First-principles data

B2 ZrIr(211) surface / DFT (r2SCAN) (remark: perhaps lowered by a distortion) / surface energy σ: 1.45 J/m2
K6CdO4 in P63mc / DFT (r2SCAN) / volume: 19.5 Å³/atom
In₂ZrBr₆ in P4/mnc / vdW-DF-cx / density: 4.77 g cm⁻³ / energy relative to competing phases: 7 meV per atom
SmNiBC in P4/nmm / DFT (r2SCAN) / density: 7.59 g cm⁻³ / energy relative to competing phases: -18 meV per atom / N(E_F): 0.19 per eV per atom